Calculated properties

DD-PBE0 on HSE06 geometries gives Mn on Ga's site next to a vacancy of Ga in wurtzite GaN (space group P63mc) (charge +1, spin 2, about C1 symmetry, nucleus: Mn with 4 N at 1.68 to 1.86 Å, part of the defect and with the most spin) (remark: not checked against measurements; a state with opposed spins is lower; the ground state is unsure) a quadrupole coupling eQVzz/h of ⁵⁵Mn of -29.4 MHz.